Calculated properties

amorphous SiO2 with 4.1 OH per nm², band of the antisymmetric C-H stretch of CH2 bonded to C and N (2 modes per cell) at the reacting site before the step O-H* + O-Hf(NEtMe)3* → (O)2Hf(NEtMe)2* + HNEtMe (earlier: Hf(NEtMe)4 binds at O-H and loses NEtMe as HNEtMe), 1.5 nm² cell by r2SCAN+rVV10 (remark: such values missed their lab check in r2SCAN+rVV10; one small patch, and a learned potential made the glass) -> position of the band's lowest-lying mode in the harmonic approximation 2964 1/cm, harmonic wave number of the uppermost mode in the band 2968 1/cm
low-density amorphous InGaZnO4 (4.75 g/cm³), Zn atom (neighbours O at 1.83, 1.88 and 1.88 Å; nearest metal Zn at 2.95 Å; 2.43 Å from the defect) at an O vacancy (charge +2; the missing O was bonded to 2 In and 1 Zn; nearest metals Zn at 2.4 Å, Zn at 2.8 Å, In at 2.9 Å, Ga at 3.9 Å and Zn at 4.0 Å) by HSE06 ΔSCF on r2SCAN geometries (remark: not checked against measurements; a learned potential made the glass; includes a lasting rearrangement of the glass; without the cell's charged background, about 0.2 eV higher per unit of positive charge) -> Zn 2p binding energy relative to the average for zinc in the defect-free film 0.79 eV
aqueous reaction of the HF2⁻ ion with Zr(OH)3–OSi(OH)3 (a molecular model of zirconium silicate) to cleave the Zr–O linkage, with 3 extra explicit water molecules and 1 M etchant, route where the new group first attaches to the metal by ωB97M-V/C-PCM//B3LYP-D4 (remark: this method missed its lab check; includes the metal's uptake of water; the metal may hold too few waters; forms with a further bridge, which can be much lower, were left out) -> free-energy change from the separated reactants to the third intermediate at 25 °C (scissile bond intact, incoming non-water group coordinated to the metal) -113.5 kJ mol⁻¹, Gibbs free energy of the fourth transition state (Zr-O bond cleavage) relative to the separated reactants at 25 °C -76.2 kJ mol⁻¹, Gibbs free energy of the product complex relative to the separated reactants at 25 °C -111.7 kJ mol⁻¹
amorphous Si4O5N2 network, reaction Si-O + HF → Si-F + H-O of one molecule with one Si-O bond, attack at the Si of one SiO4 unit, 1.59 Å bond taken as typical, leaving O shared by 2 Si with a bridging angle of 128° by r2SCAN+rVV10 (remark: a learned potential made the glass; the attacked bond doesn't fully break) -> ZPE correction to ΔE_rxn (relative to the separated gas molecule and glass) 0.12 eV
magnesium oxide, oxygen divacancy (VO–VO), charge +1, spin 1/2, about D2h symmetry, nucleus: O with 6 Mg at 2.09 to 2.13 Å, 2.09 Å from the atom with the most spin, mean of 8 alike by r2SCAN on HSE06 geometries -> oxygen-17 quadrupole coupling constant (QCC) -0.48 MHz, local spin population from Voronoi analysis 0.015 electrons
isolated system of one neutral technetium atom and one neutral tungsten atom, for the lowest-energy unrestricted determinant found by scalar-relativistic r2SCAN -> ⟨S²⟩(R = 0.35 Å) 0.76, ⟨S²⟩(R = 0.4 Å) 1.43, ⟨S²⟩(R = 0.45 Å) 3.76, ⟨S²⟩(R = 0.5 Å) 3.75, ⟨S²⟩(R = 0.6 Å) 3.75, ⟨S²⟩(R = 0.7 Å) 3.76
H2 adsorbed on CoSi2(110) exposing both Co and Si atoms by detailed balance with unit sticking on r2SCAN+rVV10//rev-vdW-DF2 (remark: the same calculation in rev-vdW-DF2 missed its lab check on binding energies) -> log10 of the desorption rate constant in s⁻¹ at 200 °C 9.9, log10 of the desorption rate constant in s⁻¹ at 300 °C 10.7, log10 of the desorption rate constant in s⁻¹ at 400 °C 11.2
MoSe2 (3 layers, stacking AbA/CaC/AbA), planes listed from the bottom, A/B/C for anions, doped via symmetric top and back gates, Fermi-Dirac smearing of 300 K, atomic coordinates frozen by DFT-LDA (remark: not checked against measurements) -> fraction of free carriers localised on layer 1 from the bottom at a hole concentration of 0.3×10¹³ cm⁻² 0.22, fraction of free carriers localised on layer 2 from the bottom at a hole concentration of 0.3×10¹³ cm⁻² 0.57, fraction of free carriers localised on layer 3 from the bottom at a hole concentration of 0.3×10¹³ cm⁻² 0.22, carrier fraction in layer 1 (counted from the bottom) at 0.3×10¹³ cm⁻² electron doping 0.23, carrier fraction in layer 2 (counted from the bottom) at 0.3×10¹³ cm⁻² electron doping 0.54, carrier fraction in layer 3 (counted from the bottom) at 0.3×10¹³ cm⁻² electron doping 0.23
amorphous HfO2 with 6.7 OH per nm², tetrakis(tert-butoxo)hafnium adsorbed on a full inhibitor layer of butylphosphonic acid (bound by BuPO3H2 + OH* → PC4H10O3* + H2O; 3.3 per nm²), less one molecule per cell,, 1.19 nm² cell, gas at 10 Pa by transition-state theory on optB88-vdW//r2SCAN+rVV10 (remark: not checked against measurements; crowded by its periodic images; one patch of a glass that a learned potential made; with estimated vibrations) -> log10 θ_mol,eq (fractional, non-reactive) at 250 °C -1.6
sapphire (alumina), iron atom occupying an aluminum lattice site (FeAl), charge +2, spin 3/2, about C3 symmetry, nucleus: Al with 6 O at 1.82 to 2.03 Å, 2.84 Å from the atom with the most spin, mean of 3 alike by HSE06 hybrid DFT (remark: the isotropic part lacks core polarization) -> aluminum-27 A-tensor principal value closest to zero 2.32 MHz, intermediate-magnitude principal value of the ²⁷Al hyperfine tensor 2.33 MHz, ²⁷Al principal hyperfine constant Aii (largest in magnitude) 5.66 MHz
bare Mo(110), reaction MoCl5 → MoCl4* + Cl* at a full inhibitor layer of 1-octanethiol (bound by OctSH → C8H17S* + ½ H2; 5.9 per nm²), less one molecule per cell,, 1.54 nm² cell by rev-vdW-DF2//r2SCAN+rVV10 (remark: not checked against measurements; the inhibitors move aside, over an unknown barrier; the reference layer relaxed to a lower form; the top may be a constrained point on the way into the layer) -> TS energy relative to separated reactants -0.14 eV
gas-phase abstraction pathway from MoCl4 + CH3 to MoCl3 + CH3Cl by transition-state theory with Eckart tunneling on CCSD(T)//ωB97X-D3(BJ) (remark: not checked against measurements; its basis overbinds saddles with such heavy atoms, so the barrier is probably too low) -> log10 k at 100 °C (high-pressure limit, k in cm³ molecule⁻¹ s⁻¹) -18.2, log10 k at 200 °C (high-pressure limit, k in cm³ molecule⁻¹ s⁻¹) -16.9, log10 k at 300 °C (high-pressure limit, k in cm³ molecule⁻¹ s⁻¹) -16.1, log10 k at 400 °C (high-pressure limit, k in cm³ molecule⁻¹ s⁻¹) -15.5
Cu(111) (clean surface), reaction Ru(tmm)(CO)3 → Ru(tmm)(CO)2* + CO* (Ru(tmm)(CO)3 = tricarbonyl(trimethylenemethane)ruthenium) at a full inhibitor layer of iodoethane (bound by EtI → C2H5* + I*; 2.7 per nm²), slab cell with a surface area of 1.48 nm² by rev-vdW-DF2//r2SCAN+rVV10 (remark: not checked against measurements) -> reaction energy to the adsorbed products, relative to the separated reactants 0.28 eV
O diffusion along the Rh(111)/Ti-terminated TiN(111) coincidence interface, 16:13 surface unit cells, twist angle 13.9°, in-plane strain in TiN of -0.4% and -0.4% by r2SCAN meta-GGA (remark: this method missed its lab check; an idealized interface) -> ΔE_sub of O relative to the most stable O state there 0.49 eV, relative energy of interstitial O, referenced to the most stable O state there 0.00 eV
the gas-phase dissociative ionization e⁻ + BMe2(OH2) → BMe(OH2) + CH3⁺ + 2 e⁻ by ωB97M-V//ωB97X-D3(BJ) (remark: not checked against measurements; a ligand is only loosely held, with no true bond) -> Eth (thermochemical, 0 K) 12.87 eV
O-on-S substitutional defect in suspended monolayer 2H-MoS2 subjected to 4% equibiaxial tension by r2SCAN+rVV10 (remark: not checked against measurements) -> formation energy of the neutral defect, referenced to O2 gas and α-S -0.82 eV
solid C12H28O4Si (SMILES CC(C)O[Si](OC(C)C)(OC(C)C)OC(C)C), molecular crystal, space group I41/a, 2 formula units per primitive cell by rev-vdW-DF2 (remark: this method missed its lab check on differences between like compounds) -> ΔE_ZPE (gas minus crystal) -4.9 kJ mol⁻¹
isolated system of one neutral nitrogen atom and one neutral zinc atom, lab energies for Zn on stationary N, classical scattering off the repulsive wall of the lowest electronic state found by scalar-relativistic r2SCAN (remark: not checked against measurements) -> stopping cross section due to elastic nuclear collisions at 567 eV 352 eV Å², stopping cross section due to elastic nuclear collisions at 1700 eV 588 eV Å², stopping cross section due to elastic nuclear collisions at 5668 eV 954 eV Å², stopping cross section due to elastic nuclear collisions at 17003 eV 1240 eV Å²
a-InGaZnO (In:Ga:Zn = 2:1:1), Zn atom (bonded to 4 O; 2.62 Å from the defect) at interstitial H (charge -1; as H on metal; nearest metals Ga at 1.8 Å, In at 2.1 Å, Zn at 2.6 Å, Zn at 2.7 Å and In at 3.0 Å) by r2SCAN meta-GGA (remark: not checked against measurements; a learned potential made the glass; usually not the lowest form at this charge; without the cell's charged background, about 0.2 eV higher per unit of positive charge; with the core hole its sign may differ) -> initial-state contribution to the Zn 1s binding energy shift from the average over Zn atoms in the defect-free film -0.37 eV, initial-state chemical shift of the Zn 1s XPS binding energy from the same atom's defect-free value 0.09 eV
gas-phase dissociation [(AlH3)2]⁺ → AlH3⁺ + AlH3 by ωB97M-V//ωB97X-D3(BJ) (remark: not checked against measurements) -> ΔE_diss(0 K) 2.11 eV
Ba/Nb co-substituted ZrO2 (monoclinic, P21/c) with cation fractions of 3.12% and 6.25%, respectively, 0 GPa, Zr29Nb2BaO64 quasirandom supercell, single configuration by HSE06 hybrid DFT (remark: not checked against measurements) -> mean optical dielectric constant 4.59
β-Si3N4(0001) with 6.0 NH2 and 6.0 NH per nm², band of the bend of NH bonded to Hf and Si (one mode per cell) at the reacting site after the step N-H* + Hf(MeCp)2Me(OMe) → N-Hf(MeCp)2(OMe)* + CH4, 1.5 nm² cell by rev-vdW-DF2 (remark: such values missed their lab check in r2SCAN+rVV10; the product may have lower forms) -> harmonic vibrational wavenumber ν̃ 1071 1/cm
SiCl adlayer on the Si-terminated RhSi(011) surface (MnP-type structure, axes b < a < c), lateral cell area: 1.58 nm² by RPBE//rev-vdW-DF2 (remark: not checked against measurements) -> average formation energy per adsorbate at a coverage of 0.6 nm⁻², relative to gas-phase SiH4, HCl and H2 -1.18 eV, average formation energy per adsorbate at a coverage of 2.5 nm⁻², relative to gas-phase SiH4, HCl and H2 -1.35 eV, average formation energy per adsorbate at a coverage of 5.1 nm⁻², relative to gas-phase SiH4, HCl and H2 -1.27 eV, average formation energy per adsorbate at a coverage of 6.3 nm⁻², relative to gas-phase SiH4, HCl and H2 -1.09 eV, average formation energy per adsorbate at a coverage of 7.6 nm⁻², relative to gas-phase SiH4, HCl and H2 -0.97 eV, average formation energy per adsorbate at a coverage of 10.1 nm⁻², relative to gas-phase SiH4, HCl and H2 -0.57 eV
gaseous As(NH2)2⁻, singlet, anion of: diamidoarsenic by ωB97X-D3(BJ) -> center–ligand internuclear distance R(As–N) 1.926 Å, θ(N–As–N) 102 °
Si_Ga + H near the interface of amorphous SiO2 on amorphous InGaZnO4, at a depth of 2.5 Å in amorphous InGaZnO4 from interface 1 by HISS (remark: one site in one model; shallow levels aren't counted) -> only stable charge state within the gap of amorphous InGaZnO4 2 e
NiO(100) at zero adsorbate coverage, etch step CHF3(g) → CHF2 (near the surface, with no covalent bond to it) + F (on 1 Ni) (CHF3 breaking its C-F bond), A = 1.38 nm² per surface cell by RPBE//r2SCAN+rVV10 (remark: not checked against measurements; no Hubbard U) -> reactant adsorption energy before reaction (negative means binding) 0.29 eV
O vacancy with extra NH, near the a-HfO2/a-In2O3 interface, at a depth of 0.0 Å in amorphous HfO2 from interface 1 by HSE06 hybrid DFT (remark: one site in one model; a metastable level; the glass itself may hold the carrier; the passivant doesn't stay bonded at the defect; its depth differs with its charge; this method missed its lab check) -> (+2/+1) charge transition level above the a-In2O3 VBM 2.01 eV
bare Co(0001) slab, F atom (in F5Mo; bonded to Mo) of reacted MoF6 (split into F5Mo (on Co) and F (on Co)), coverage = 1.19/nm2 by r2SCAN ΔSCF on r2SCAN+rVV10 geometries (remark: not checked against measurements; other products may be lower) -> F 1s binding energy shift relative to F bonded to Mo in gas-phase MoF6 (work function of the adsorbate-free surface added) -4.72 eV, F 1s initial-state shift vs. Mo-bound F in MoF6(g), adsorbate-free surface work function added -1.89 eV, final-state relaxation contribution to the F 1s chemical shift from fluorine bonded to molybdenum in the free MoF6 molecule, vacuum-referenced by adding the adsorbate-free surface's work function -2.83 eV
4H-silicon carbide, silver atom occupying a silicon lattice site (AgSi), at a hexagonal (h) Si lattice site, total spin moment 2 μB in the +1 charge state and 3 μB in the 0 charge state by DD-r2SCAN -> ΔQ (+1/0) 0.59 amu^½ Å, largest single-atom relaxation between charge states +1 and 0 0.04 Å
gas-phase reaction ZnCl(OtBu) → ZnCl + OtBu by ωB97M-V//PBE0-D3(BJ) (remark: not checked against measurements; unsure, as CCSD(T) disagrees) -> bond dissociation enthalpy at 298 K 350.7 kJ mol⁻¹, ΔrG (298 K, 1 bar) 302 kJ mol⁻¹, ΔrG (500 K, 1 bar) 267 kJ mol⁻¹, ΔrG (700 K, 1 bar) 233 kJ mol⁻¹
wurtzite GaN with Ca on 6.25% of the cation sites and compensating vacancies on 2.08% of the N sites, stress-free, one quasi-random Ga45Ca3N47 cell by DFT (PBEsol) (remark: the same calculation in r2SCAN+rVV10 missed its lab check) -> ε∞ perpendicular to c 6.26, ion-clamped dielectric constant parallel to c 6.40
cubic carbon [Fd-3m], substitutional molybdenum (MoC) by DD-RSH-CAM (remark: a charge may not be stable) -> maximum stable charge state, q_max 2 e